Crystal; Symmetry; Functional; Atomic volume [Å³ per atom]
Ga2AlBN4; R3m, no. 160; HSE; 9.8
Hf2GaC; R-3m, no. 166; GGA-PBEsol; 15.8